r2SCAN+rVV10 predicts that Mg4Hg11MoSe16 (magnesium mercury molybdenum selenide) in Fmm2 has a density of 6.78 g/cm³, an energy above competing phases of 133 meV/atom, a cohesive energy of 2.48 eV/atom and a states at Fermi level of 0.08 per eV per atom.

r2SCAN predicts that MoS2 in P63/mmc has a density of 4.66 g/cm³, an energy above competing phases of -259 meV/atom and a cohesive energy of 4.82 eV/atom. Measurements on MoS2 (P63/mmc) find a density of 5.06 g/cm³ (hexagonal, molybdenite, 288 K) and a cohesive energy of 5.1411 eV per atom (molybdenite-2H, 298 K, enthalpy of atomisation from thermochemical data).

r2SCAN+rVV10 gives ScZr2Bi in I-4 a density of 7.53 g/cm³, an energy above competing phases of 66 meV/atom, a cohesive energy of 5.08 eV/atom and a states at Fermi level of 0.83 per eV per atom.

r2SCAN+U gives orthorhombic ErVO3 a density of 8.05 g/cm³.

r2SCAN predicts that intermetallic La3Sn in Pm-3m has a density of 6.91 g/cm³, an energy above competing phases of -1 meV/atom, a cohesive energy of 4.31 eV/atom and a states at Fermi level of 1.27 per eV per atom.

r2SCAN+rVV10 gives HfGeTe3 in Pnma a density of 6.65 g/cm³, an energy above competing phases of 40 meV/atom and a cohesive energy of 4.23 eV/atom.

r2SCAN predicts that intermetallic Sr2Au6Zn3 in R-3c has a density of 11.45 g/cm³, an energy above competing phases of -29 meV/atom, a cohesive energy of 3.19 eV/atom and a states at Fermi level of 0.33 per eV per atom.

r2SCAN gives Ca4Ta6O19 (calcium tantalum oxide) in I23 a density of 6.49 g/cm³, an energy above competing phases of 116 meV/atom and a cohesive energy of 6.96 eV/atom.

r2SCAN+U+rVV10 predicts that NaNiIO6 in P312 has a density of 4.73 g/cm³ and an energy above competing phases of 22 meV/atom.

r2SCAN predicts that Cd2SnGeN4 in Pmn21 has a density of 6.86 g/cm³, an energy above competing phases of 94 meV/atom and a cohesive energy of 3.52 eV/atom.

r2SCAN gives intermetallic CaRu in Pm-3m (non-spin-polarized) a density of 6.01 g/cm³, a cohesive energy of 3.56 eV/atom and a states at Fermi level of 1.697 per eV per atom.

r2SCAN+rVV10 gives YBi3O6 in R-3 a density of 7.98 g/cm³, an energy above competing phases of 95 meV/atom and a cohesive energy of 4.82 eV/atom.

PBEsol gives AlHf4N3 (aluminum hafnium nitride) in P63/mmc a density of 12.13 g/cm³, an energy above competing phases of -2 meV/atom and a states at Fermi level of 0.23 per eV per atom.

r2SCAN predicts that LaPt4B (lanthanum platinum boride) in P6/mmm has a density of 15.39 g/cm³, an energy above competing phases of 3 meV/atom, a cohesive energy of 6.36 eV/atom and a states at Fermi level of 0.28 per eV per atom.

r2SCAN+rVV10 gives Sr2As2S5 in Pca21 a density of 3.71 g/cm³, an energy above competing phases of -9 meV/atom and a cohesive energy of 4.06 eV/atom.

r2SCAN gives LiPdSb (lithium palladium antimonide) in P63/mmc a density of 7.31 g/cm³, an energy above competing phases of 29 meV/atom, a cohesive energy of 3.32 eV/atom and a states at Fermi level of 0.34 per eV per atom.